Computed values

crystal & space group & method & remark & maximum zone-center phonon frequency (no LO-TO splitting) [cm⁻¹] \\
\hline
SnSSe & I212121 & PET-OMAD-S (machine-learned potential) & without LO-TO splitting & 326 \\